ordered Rb0.375K0.5Li0.125I (space group R-3m, No. 166) by r2SCAN+rVV10 => ⟨q_Bader⟩(Rb) 0.81 e, ⟨q_Bader⟩(K) 0.83 e, ⟨q_Bader⟩(Li) 0.94 e, ⟨q_Bader⟩(I) -0.84 e
ZrTi4N6 (zirconium titanium nitride) (space group Cmcm, No. 63) by r²SCAN => volume per atom 10 A^3/atom
C7H3BaNO4 (space group C2/c, No. 15) by r2SCAN+rVV10 => conduction-band effective mass 6.00 m0
Ba4Nb2TcO12 (barium niobium technetium oxide) (space group R3m, No. 160) by r²SCAN => E_f -2.9 eV atom⁻¹
intermetallic MgCr2Ir3 (space group P4/mmm, No. 123) by r²SCAN => interband ε2 averaged over 800–2500 nm 61
intermetallic Ta10Nb3 (space group P-1, No. 2) by r²SCAN => average Bader volume of Ta 18.3 Å3, average Bader volume of Nb 17.2 Å3
C8H10Mn3N8O10 (space group P21/c) by r2SCAN+rVV10 => E_hull 143 meV per atom, atomisation energy per atom 4.91 eV atom⁻¹, crystal density 2.33 g/cc
Cu2AlF6 (space group Pnnm) by r2SCAN+U => E_hull 93 meV per atom, crystal density 4.07 g/cc
Rb3CoO4 (rubidium cobalt oxide) (space group Imm2, No. 44) by r2SCAN+U => volume per atom 20 A^3/atom
AsTe2 (space group P-3m1, No. 164) by r2SCAN+rVV10 => bare Drude plasma energy 9.32 eV, lowest principal unscreened plasma frequency 8.91 eV, lowest plasmon energy ħω_pl 5.99 eV, plasmonic quality factor −ε1/ε2 at 633 nm 2.6, solar energy absorption of an opaque layer 11 %, light transmittance τv of a 10 nm layer 19 %
intermetallic Ba4PtAg2 (space group C2/m, No. 12) by r²SCAN => ε1 at 633 nm -4.0, imaginary part of the dielectric function at 633 nm 11
intermetallic RhPtIn2 (space group P4/mmm, No. 123) by r²SCAN => bare Drude plasma energy 6.15 eV, lowest principal unscreened plasma frequency 4.16 eV, lowest plasmon energy ħω_pl 12.10 eV, plasmonic quality factor −ε1/ε2 at 633 nm 0.13, solar energy absorption of an opaque layer 38 %, light transmittance τv of a 10 nm layer 36 %
Na2Ti9O19 (sodium titanium oxide) (space group C2/m, No. 12) by r²SCAN => conduction-band effective mass 2.00 m0
intermetallic MgPt4CuGa2 (space group R-3m, No. 166) by r²SCAN => DOS(EF) (with SOC) 0.44 per eV per atom
intermetallic CaAg7Ga5 (space group Imm2, No. 44) by r²SCAN => Ga–Ga nearest-neighbor distance 2.65 Å, shortest Ag–Ga distance 2.69 Å, Ag–Ag nearest-neighbor distance 2.84 Å, shortest Ca–Ag distance 3.15 Å
intermetallic La2PtSn3 (space group Cm, No. 8) by r²SCAN => shortest Pt–Sn distance 2.67 Å, shortest La–Pt distance 3.21 Å, shortest La–Sn distance 3.24 Å